Simulation summary

With r2SCAN, we obtain for LaGeBO5 (lanthanum borogermanate) (P3_1) an electronic permittivity by r2SCAN of 3.45.

Calculations on Cs2Li2TiO4 (P-1) with derived from HSE06, and from the study of self-trapping (r2SCAN, with the carrier's self-interaction removed), with any spin-orbit correction yield a calculated band gap, with any spin-orbit shift, less the depth of the self-trapped hole's level of 4.06 eV.

With the study of adsorption in HSE06+D4 (starting from r2SCAN's structures), we obtain for the (010) surface of Ta5Nb2W5 (C2/m) an adsorption energy of O by HSE06+D4 of -2.679 eV.

Calculations on the K_i defect in bismuth scandium oxide (Bi3ScO6) (R-3) with r2SCAN, against HSE06's band edges yield a defect's donor level, below the conduction-band bottom of 0.93 eV, a defect's deepest level, from the nearer band edge of 0.93 eV and a defect's acceptor level, above the valence-band top of 2.54 eV.

Calculations on SnGeO4 (I4_1md) with r2SCAN yield a density of 6.58 g/cm³, an energy above competing phases of 48 meV/atom and a cohesive energy of 4.84 eV/atom.

Calculations on bismuth gallium oxide (Bi3Ga5O12) (Ia-3d) with r2SCAN yield a depth of the self-trapped hole's level of 1.13 eV and a hole self-trapping energy of 0.39 eV.

Calculations on Hf3N4 (hafnium(IV) nitride) (I4/mmm) with r2SCAN yield a shear modulus of 154 GPa and a Young's modulus of 381 GPa.

With r2SCAN, we obtain for thorium ruthenium silicide (ThRu2Si2) (I4/mmm) a shear modulus of 97 GPa and a Young's modulus of 245 GPa.

With r2SCAN, we obtain for Ag2ZnSiTeS3 (Cm) a magnetic moment of 0.00 μB/atom.

Calculations on lutetium indium gallium oxide (LuIn7Ga24O48) (Cm) with B3LYP yield a calculated band gap of 3.63 eV.

Calculations on the V_Fe[0] defect in Ta2MnFe3 intermetallic (P6_3/mmc) with r2SCAN yield a change of the net moment by a vacancy of 2.57 μB.

With r2SCAN+rVV10, we obtain for Cs2SiF6 (Fm-3m) a density-of-states mass of the electrons of 0.52 mₑ, an electrons' least distance to the next band, among the states near their edge of 1.23 eV, an electron mass in the lightest direction of 0.53 mₑ, an electron mass in the heaviest direction of 0.53 mₑ, a distance from the electrons' edge to the other spin's of 0.00 eV and an electrons' distance to the next band at their edge of 1.30 eV.

Calculations on Cs2HfF6 (P-3m1) with HSE06 yield a magnetic moment of 0.00 μB/atom.

With r2SCAN, we obtain for YNiAl2 intermetallic (Cmcm) an elongation of the equilibrium shape of 1.02, a flatness of the equilibrium shape of 1.127, a share of the equilibrium shape on its main form of face of 29 %, a mean surface energy of the equilibrium shape of 1.61 J/m², a formation energy of a 5 nm particle of -0.457 eV per atom and a sphericity of the equilibrium shape of 0.95.

With r2SCAN, we obtain for Sc3InS6 (R3) a bulk modulus of 86 GPa.

With r2SCAN+rVV10, we obtain for Ge3P4 (P-43m) a shear modulus of 50 GPa and a Young's modulus of 119 GPa.